Simulation summary

## thortveitite-type yttrium disilicate, Znᵢ
the study of a defect (r2SCAN, against HSE06's band edges) results
defect's formation energy in mid-gap, under the growth that favours it: 2.19 eV
interstitial's formation energy in mid-gap, from its element: 2.19 eV